Pb₂WO₅ in No. 12; DFT (r2SCAN); average of the 4 shortest interatomic distances from the W site: 1.782 Å
WGePbO₆ in No. 3; DFT-PBEsol; average of the 4 shortest interatomic distances from the W site: 1.788 Å
In2HfWO7 in Cm; DFT-PBEsol; average of the 4 shortest interatomic distances from the W site: 1.864 Å
WSiC2 in Pm; DFT (LDA); average of the 4 shortest interatomic distances from the W site: 2.042 Å